baddeleyite-type hafnium oxide, (Sc_{Hf} + N_{O}) complex, charge -1, spin 1/2, on the O site with 4 Hf at a mean 2.20 Å, about C1 symmetry, nucleus: O with 3 Hf at 2.11 to 2.23 Å and 1 Sc at 2.22 Å, 2.75 Å from the atom with the most spin by DFT-HSE06 (remark: this charge is never the stable one) → principal ¹⁷O hyperfine value (smallest in size) -4.50 MHz, principal ¹⁷O hyperfine value (middle in size) -4.61 MHz, principal ¹⁷O hyperfine value (largest in size) -18.6 MHz, core-polarization part of the isotropic ¹⁷O hyperfine coupling 3.62 MHz
α-cristobalite SiO2(101) surface with 4.9 single silanol groups per nm², band of the Si-O stretch of O bonded to Si and Zr (one mode per cell) at the reacting site before the step Zr-O-H* + Hf(NMe2)4 → Zr-O-Hf(NMe2)3* + HNMe2 (earlier: ZrCl4 binds at O-H and loses Cl as HCl, then H2O replaces the grafted group's Cl with OH, releasing HCl (three times)), 1.6 nm² supercell by r2SCAN+rVV10 → mean length of the stretching bonds 1.609 Å, Cartesian force constant between the bond's two atoms (along the bond) 26.2 eV/Å², share of the named motion in the band 45 %